a-InGaZnO₄ obtained at a quenching rate of 270 K ps⁻¹, Zn atom (bonded to 4 O; 2.42 Å from the defect) (the lower in coupling of 2 such) at an O vacancy holding two H (charge +2; as one H on metal and a hydroxyl; the missing O was bonded to 2 Ga and 1 Zn; nearest metals Ga at 1.8 Å, Zn at 1.9 Å, Ga at 2.4 Å, In at 2.8 Å and Zn at 3.6 Å) by HSE06 on r2SCAN geometries (remark: such values missed their lab check; a learned potential made the glass; includes a lasting rearrangement of the glass) → QCC C_Q for Zn-67 -14.8 MHz
amorphous In-Zn mixed oxide with a molar In-to-Zn ratio of 1:3, Zn atom (bonded to 4 O; 3.20 Å from the defect) at interstitial H (charge +1; as a hydroxyl; nearest metals Zn at 2.5 Å, In at 2.6 Å, Zn at 2.6 Å, Zn at 2.6 Å and Zn at 2.6 Å) by HSE06 on r2SCAN geometries (remark: such values missed their lab check; a learned potential made the glass; the sign means little, as η is near 1) → QCC C_Q for Zn-67 17.3 MHz